According to PBE+U, MnO (P6_3/mmc, no. 194) has a largest site-resolved magnetic moment of 4.27 μ_B, a saturation magnetisation μ_0M_s of 0.00 T and an energy change from FM to the most stable non-FM ordering of -73 meV per magnetic atom. In the lab, MnO (Fm-3m) shows an ordered moment of 4.79 μB (for Mn).